First-principles data

## AsSb3Se4Te2 (Pm)
HSE06+D3(BJ) results
heat of formation: -0.1 eV/atom

## HfW3B4 (Pmm2)
DFT-HSE06 results
remark: doubtful: it includes the strain energy of another functional's geometry
heat of formation: -0.5 eV/atom